| Compound | System | Functional | Remark | Stable charge with the Fermi level at the VBM of amorphous Si3N4 [e] | Stable charge with the Fermi level at the CBM of amorphous Si3N4 [e] |
|---|---|---|---|---|---|
| an N vacancy near the interface of SiO2 on Si3N4 (model 2) | 0.0 Å into the amorphous Si3N4 from interface 1 | hybrid DFT (HSE06) | one site in one model; shallow levels aren't counted; the defect moves or rebonds away from this site; includes a wider rearrangement of the stack; its rebonding leaves an atom further out short of a bond | 3 | -1 |